crystal & symmetry & system & method & remark & result \\
\hline
hydroxylated monoclinic HfO2(-111), with 2.3 terminal OH and 2.3 bridging OH per nm² & - & band of the O-H stretch of hydrogen-bonded OH bonded to two Hf (the higher in wavenumber of 2 such; one mode per cell) at the reacting site after the step O-H* + SiCl4 → O-SiCl3* + HCl, 1.3 nm² cell & DFT-PBEsol & such values missed their lab check in r2SCAN+rVV10; the product may have lower forms & harmonic wavenumber 3137 1/cm \\
second transition state of Si-N bond rupture in the wet etching of SiBN by aqueous OH⁻ (cluster model SiF$_{3}$-NHBH$_{2}$) & - & 3 further explicit waters, etchant at 1 mol/L, associative path; at this point: Si-N breaks and 2 H transfers & B3LYP-D4/C-PCM & - & internuclear distance of the scissile Si–N bond to the leaving group 1.983 Å; magnitude of the imaginary wavenumber 739 1/cm \\
a shorted capacitor of wurtzite Al0.67Sc0.33N (0001) between Pt(111) electrodes & - & 8 cation planes thick, ordered alloy with zigzag chains of the rarer cation, fcc Pt strained to fit the film, abrupt single-domain model, with W in place of the metal of the electrode's first plane at its top interface & spin-polarized r2SCAN+rVV10 on geometries relaxed without spin & not checked against measurements; an electrode reconstructed & energy asymmetry between the polar states, E(P$_{up}$) − E(P$_{down}$) 2.13 J/m2 \\
SiH$_{3}$N(CH$_{3}$)$_{2}$* dissociation to SiH$_{2}$N(CH$_{3}$)$_{2}$* and H* on C$_{6}$H$_{6}$-precovered (1.7 nm⁻²), Si-terminated C54-TiSi$_{2}$(111) & - & surface cell area 1.82 nm² & harmonic transition-state theory on RPBE//rev-vdW-DF2 & any barrier to entering the layer is left out; may be too fast, as any rise to the separated fragments isn't counted & log10 of the reactive uptake coefficient at 300 °C, excluding site blocking by the layer -5.6 \\
Al_Si near the nitrided SiO$_{2}$/4H-SiC(11-20) interface & - & site 2.1 Å into 4H-SiC from slab interface 1 & DFT-HSE06 & one site in one model; this method missed its lab check & 0/-1 CTL referenced to the 4H-SiC VBM 0.27 eV \\
Ta at the Σ9 (221)[1-10] symmetric tilt grain boundary in fcc Rh & - & boundary loaded with 1.15 solute atoms per nm² & DFT-PBEsol & the same calculation in r2SCAN missed its lab check & min. E$_{seg}$, E(most stable segregation site) − E(most stable site in bulk Rh) -0.22 eV \\
β-silicon nitride & - & C substitutional on Si (CSi), μ$_{tot}$(q = 0) = 0 μB, μ$_{tot}$(q = -1) = 1 μB & DD-r2SCAN & one charge is never the lowest (negative U); the carrier changes its orbital on the way; from an extrapolated curve; such barriers missed their lab check, and real ones can be far lower & classical electron trapping barrier from configuration-coordinate potential energy curves, defect charge 0 before capture 0.01 eV \\
a (111) superlattice of perovskite CaTiO3 and CaZrO3 & - & 3 and 1 cation planes in turn, stress-free, space group P21/c, pseudocubic axes a ≤ b ≤ c, single domain at 0 K and fixed strain & r2SCAN+rVV10 with PBEsol's Born charges and ε∞ & this method missed its lab check; r2SCAN+rVV10 overestimates undoped CaTiO3's permittivity & lowest principal value of the static dielectric constant κ 111; middle principal value of the diagonalised static permittivity tensor 137; static dielectric constant ε$_{s}$ (largest principal component) 159 \\
bond-breaking step CH$_{3}$CH$_{2}$I* → C$_{2}$H$_{5}$* + iodine adatom on iridium (111) with a preadsorbed CO density of 7.8 nm⁻² & - & surface cell area 1.03 nm² & optB88-vdW//rev-vdW-DF2 & the same calculation in rev-vdW-DF2 missed its lab check on clean surfaces' barriers; the barrier may be too high, as the path starts above the reactants' lowest state; the layer rearranges into a higher form than its reference, and a lower one may exist; further bonds break past the saddle & transition-state energy relative to that on the clean surface, both referenced to the gas phase 0.94 eV \\
wurtzite Zn$_{0.67}$Mg$_{0.33}$O with 4.17% Be on the cation sublattice & - & unstressed, disorder represented by a single Zn$_{30}$Mg$_{16}$Be$_{2}$O$_{48}$ quasirandom cell & DFT-HSE06 & not checked against measurements & piezoelectrically stiffened longitudinal sound velocity along the c axis 6.96 km/s \\
IrSi (iridium monosilicide) & Pnma & interstitial I ($\mathrm{I_{i}}$), ground-state site, I source gas: I2 & PBEsol on rescaled r2SCAN geometries & not checked against measurements; the lowest interstitial has a host atom off its site, which may take a high barrier to reach; the small cell strains the interstitial, raising its energy & energy of solution ΔE$_{sol}$ (ZPE not included) 5.68 eV; heat of solution with the ZPE correction calculated in r2SCAN 5.70 eV \\
interstitial O in amorphous In-Ga oxide (In:Ga = 1:5) & - & at a site where it rests at charge 0 as a peroxide ion, with O bonded to Ga at 1.87 Å, Ga at 2.12 Å, and O bonded to Ga at 1.89 Å & DFT-r2SCAN & a learned potential made the glass; not checked against measurements, and a related check on crystals missed; a single hole may be bound too weakly; one site in one model; includes a lasting rearrangement of the glass & (−/0) acceptor level below the conduction band 1.35 eV; (2−/−) double acceptor level below the conduction band 1.41 eV; (−/0) acceptor level above the valence band 0.80 eV; (2−/−) double acceptor level above the valence band 0.74 eV \\